First-principles data

elementary step CH3C(CH)OH* + * → CH2C(CH)OH* + H* on Ru(10-11)
functional: harmonic transition-state theory on rev-vdW-DF2
remark: this method missed its lab check on barriers
log10(k_1/s⁻¹), forward step, T = 200 °C: 7.4
log10(k_1/s⁻¹), forward step, T = 300 °C: 8.3
log10(k_1/s⁻¹), forward step, T = 400 °C: 9.0
log10(k_rev/s⁻¹) at 300 °C, per site at unit coverages: 3.6

elementary step MoOBr3* + * → MoOBr2* + Br* on Mo(110)
functional: harmonic transition-state theory on optB88-vdW//rev-vdW-DF2
remark: the same calculation in rev-vdW-DF2 missed its lab check on barriers; further bonds break past the saddle
log10(k_1/s⁻¹), forward step, T = 200 °C: 11.6
log10(k_1/s⁻¹), forward step, T = 300 °C: 11.7
log10(k_1/s⁻¹), forward step, T = 400 °C: 11.8
log10(k_rev/s⁻¹) at 300 °C, per site at unit coverages: 10.6